SiO$_2$(101) (α-cristobalite, 4.9 single silanols/nm²), band of the O-H stretch of OH bonded to Hf (the 2nd highest in wavenumber of 3 such; one mode per cell) at the reacting site before the step Hf-O-H* + TiCl4 → Hf-O-TiCl3* + HCl (earlier: HfCl4 binds at O-H and loses Cl as HCl, then H2O replaces the grafted group's Cl with OH, releasing HCl (three times)), 1.6 nm² cell
functional: GGA-PBEsol
remark: such values missed their lab check in r2SCAN+rVV10
harmonic vibrational frequency: 3752 1/cm